Computed values

## Na3ClBr2 [P-3m1]
DFT (PBEsol) results
heat of formation: -1.72 eV/atom

## Ba2GaTaO6 [Fm-3m]
MACE-MPA-0+D3(BJ) (machine-learned potential) results
heat of formation: -2.96 eV/atom